Task: estimate the DFT-LDA result for the neutral point defect V_Se (site 2 of 3) in ordered MoS1.25Se0.75 (P3m1) (36-atom simulation cell, with respect to the elemental phases) (remark: doubtful: it includes the strain energy of another functional's geometry).
Answer: defect formation energy 2.81 eV